First-principles data

ωB97M-V//r²SCAN+rVV10 gives HBr-adsorbed α-quartz SiO2 (0001) surface, 9.7 geminal silanol groups/nm² (coverage 0.70 × 10¹⁴ cm⁻², molecular state) (remark: the same calculation in r2SCAN+rVV10 missed its lab check) an adsorbate binding energy Eb (more negative = stronger binding) of -0.26 eV.